First-principles data

bulk SiGe (F-43m) in which Be substitutes for 6.25% of the Si (N_Be = 1.5×10²¹ cm⁻³), ordered alloy, periodic array of neutral dopants, at the undoped r2SCAN lattice, no spin-orbit coupling
functional: TASK on r2SCAN geometries
remark: the same calculation in HSE06 missed its lab check
optical m* for p-type carriers: 0.368 mₑ
unscreened plasma frequency: 3.31 eV

SiGe (F-43m) with Be on 3.12% of the Si sites (7.3×10²⁰ cm⁻³), ordered alloy, periodic array of neutral dopants, at the undoped r2SCAN lattice, no spin-orbit coupling
functional: r2SCAN
remark: the same calculation in HSE06 missed its lab check
optical m* for p-type carriers: 0.351 mₑ
unscreened plasma frequency: 2.40 eV